DFT-PBE predicts that La5Pb3I in P63/mcm has a magnetic moment per atom of 0.20 μ_B/atom.
DFT-PBE gives FeCoPt in I4mm a magnetic moment per atom of 1.63 μ_B/atom.
rev-vdW-DF2 gives tetradymite-type Sb2Te2Se a magnetic moment per atom of 0.00 μ_B/atom.
DFT (r2SCAN) gives TaOs3SiB in P-62m a magnetic moment per atom of 0.00 μ_B/atom.
r2SCAN+rVV10 predicts that Cs3Na2Au3S4 in P2/m has a magnetic moment per atom of 0.00 μ_B/atom.
hybrid DFT (HSE06) gives Zn2NBr in I-42d a magnetic moment per atom of 0.00 μ_B/atom.
r2SCAN+U gives LiFe2F6 in P1 a magnetic moment per atom of 0.11 μ_B/atom.
r2SCAN+rVV10 predicts that LaVS3 in Pnma (remark: the magnetic order is undecided) has a magnetic moment per atom of 0.40 μ_B/atom.
DFT (r2SCAN) gives Li3NbS4 in P-43m a magnetic moment per atom of 0.00 μ_B/atom.
DFT (r2SCAN) gives LuB2C2 in Pbam a magnetic moment per atom of 0.00 μ_B/atom.
PBE+U predicts that dicesium chromium tetrachloride in Cmce (remark: the magnetic order is undecided) has a magnetic moment per atom of 0.57 μ_B/atom.
DFT-PBE predicts that Li8Pb3 in R-3m has a magnetic moment per atom of 0.00 μ_B/atom.
DFT (r2SCAN) predicts that YBeB4 in Cmmm has a magnetic moment per atom of 0.00 μ_B/atom.
r2SCAN+rVV10 gives zirconium(II) bromide in P63/mmc a magnetic moment per atom of 0.00 μ_B/atom.
DFT-PBE predicts that dolomite-type CaSn(BO3)2 has a magnetic moment per atom of 0.00 μ_B/atom.
r2SCANh predicts that CuFeO(PO4) in C2/c has a magnetic moment per atom of 0.00 μ_B/atom.